First-principles data

MS1 gives HgCd3Te4 in I-42m a calculated E$_g$ of 0.5 eV. In the lab, Cd0.75Hg0.25Te (alloy, F-43m) shows an optical gap of 1.15 eV (film, electrodeposited as x = 0.72, annealed at 300 C with Hg loss, optical absorption). PET-OMAD-S+D3(BJ) (machine-learned potential) gives YLu$_2$F$_3$Br$_6$ in C2/m, monoclinic (uniaxial [001] strain of -1%) a mean atomic volume of 26 Å³/atom. optB88-vdW gives intermetallic Ta$_2$NbIr in P4$_2$/mmc, tetragonal a near-Fermi-level density of states (DOS, window half-width ≈ 0.2 eV) of 0.532 states/eV per atom. GGA-PBEsol predicts that BaFe$_2$Si$_2$N in I4/mmm, tetragonal has a lowest ω$_{opt}$(Γ) (< 0 if imaginary) of 126.0 cm-1. PET-OMat-S (machine-learned potential) gives indium aluminum arsenide (In$_4$AlAs$_5$) in I$\bar{4}$m2, tetragonal an enthalpy of formation of -0.3 eV/atom. GGA-PBEsol gives La2PtS in R-3m (on the lattice of La2PtSe) a near-Fermi-level density of states (DOS, window half-width ≈ 0.2 eV) of 0.702 states/eV per atom and an average Fermi velocity of 2.607 10⁵ m/s. PET-OMat-S (machine-learned potential) gives CaMg$_3$Sb$_2$N$_6$ in P1, triclinic an incompressibility of 104 GPa. r2SCAN meta-GGA predicts that ScF3 in P-3m1 has a low-frequency dielectric constant of 18.